Calculated properties

formula; symmetry; system; method; remark; surface energy [J/m2]
NaCl-type SSr(001) slab; -; thickness t = 17.9 Å; PBE+D3(BJ); -; 0.59
tetragonal Al4CuPt(100) slab; No. 97; thickness t = 12.1 Å; DFT-LDA; -; 1.62
NbVN2; P3m1; (11-20) surface, 7.7 Å film; GGA-PBE; doubtful: it includes the strain energy of another functional's geometry; 1.46
orthorhombic Ag3Sn(100) slab; -; thickness t = 4.8 Å; PET-MAD-S 1.6 (machine-learned potential); -; 0.68